Simulation summary

Crystal & Space group & Case & Method & Remark & Result \\
\hline
Co3Ru2Mn & C2/m, #12 & in the MnFe2Co3 lattice & GGA-PBEsol & - & D(E) averaged from about 0.2 eV below to about 0.2 eV above EF 1.405 states/eV per atom; spin polarization near EF -7.84 %; max. atomic spin moment ms 1.934 μB \\
Zn8Ge & I4/mmm, #139 & - & r²SCAN & - & D(E) averaged from about 0.2 eV below to about 0.2 eV above EF 0.271 states/eV per atom \\
AlRuMg & Amm2, #38 & in the MgRuGa lattice & HISS & - & D(E) averaged from about 0.2 eV below to about 0.2 eV above EF 0.261 states/eV per atom \\
TaZrHfS6 & R3, #146 & - & HSE06+D3(BJ) & - & D(E) averaged from about 0.2 eV below to about 0.2 eV above EF 0.303 states/eV per atom \\
body-centered cubic Ag & - & - & optB88-vdW & - & D(E) averaged from about 0.2 eV below to about 0.2 eV above EF 0.281 states/eV per atom; average electron speed at the Fermi level 13.91 10⁵ m/s \\
Co3Mn2Ge & P-3m1, #164 & - & SCAN & - & D(E) averaged from about 0.2 eV below to about 0.2 eV above EF 0.385 states/eV per atom; spin polarization near EF 72.37 %; max. atomic spin moment ms 3.147 μB \\
Ti2ZrSe5Te & P3m1 & - & r²SCAN+rVV10 & - & D(E) averaged from about 0.2 eV below to about 0.2 eV above EF 0.214 states/eV per atom \\
Ti3Pb & Pm-3m & - & PBEsol+SOC & - & D(E) averaged from about 0.2 eV below to about 0.2 eV above EF 1.585 states/eV per atom \\
CrNb8 & I4/mmm, #139 & - & HSE & - & D(E) averaged from about 0.2 eV below to about 0.2 eV above EF 1.078 states/eV per atom \\
NiZr2HfSi4 & Pm, #6 & - & LAK & - & D(E) averaged from about 0.2 eV below to about 0.2 eV above EF 0.499 states/eV per atom \\
NiVSi & P-62m, #189 & - & rSCAN & not the ground state & D(E) averaged from about 0.2 eV below to about 0.2 eV above EF 0.484 states/eV per atom; spin polarization near EF 8.57 %; max. atomic spin moment ms 1.318 μB \\
GaV2Si & P6_3/mmc, #194 & - & HSE & - & D(E) averaged from about 0.2 eV below to about 0.2 eV above EF 0.562 states/eV per atom; Hill-averaged shear modulus GH 62.45 GPa; aggregate Young's modulus Y (VRH) 163.2 GPa; elastic stiffness constant C11 182.7 GPa; elastic stiffness constant C12 112.5 GPa; elastic stiffness constant C13 114.5 GPa \\
ZnPt5 & P4/mmm, #123 & - & GGA-PBEsol & - & D(E) averaged from about 0.2 eV below to about 0.2 eV above EF 1.257 states/eV per atom \\
Hg2PdNi & P4/mmm, #123 & - & TPSS & - & D(E) averaged from about 0.2 eV below to about 0.2 eV above EF 0.394 states/eV per atom \\
Al4Ni2AgIr & I4mm, #107 & - & r²SCAN-L & - & D(E) averaged from about 0.2 eV below to about 0.2 eV above EF 0.433 states/eV per atom \\
PtRh3Ca2 & R-3m, #166 & at 2.5 GPa & r²SCAN-L & - & D(E) averaged from about 0.2 eV below to about 0.2 eV above EF 0.782 states/eV per atom \\
γ-CuTi & - & applied [001]–[100] shear of +0.75% & MS1 & - & D(E) averaged from about 0.2 eV below to about 0.2 eV above EF 0.586 states/eV per atom; average electron speed at the Fermi level 3.797 10⁵ m/s \\
Ta3Ga4 & Immm & - & GGA-PBEsol & - & D(E) averaged from about 0.2 eV below to about 0.2 eV above EF 0.494 states/eV per atom \\
Al5Sc4Mg & P4/mmm, #123 & (001) biaxial strain, ε = +3% & optB86b-vdW & - & D(E) averaged from about 0.2 eV below to about 0.2 eV above EF 0.642 states/eV per atom \\
Ir3Ca2As4 & P4mm, #99 & - & BLYP & - & D(E) averaged from about 0.2 eV below to about 0.2 eV above EF 0.386 states/eV per atom \\
TiZrHfSe6 & Cm, #8 & in the HfZrTiS6 lattice & mBEEF & - & D(E) averaged from about 0.2 eV below to about 0.2 eV above EF 0.114 states/eV per atom \\
Pt & R-3m, #166 & - & GGA-PBEsol & - & D(E) averaged from about 0.2 eV below to about 0.2 eV above EF 1.817 states/eV per atom; average electron speed at the Fermi level 3.548 10⁵ m/s \\
V3TaTi2C4 & P-3m1, #164 & at 12 GPa & AM05 & - & D(E) averaged from about 0.2 eV below to about 0.2 eV above EF 0.586 states/eV per atom; spin polarization near EF 6.65 %; max. atomic spin moment ms 0.515 μB \\
W4C3 & R-3m, #166 & in the V4C3 lattice & HSE & - & D(E) averaged from about 0.2 eV below to about 0.2 eV above EF 0.317 states/eV per atom \\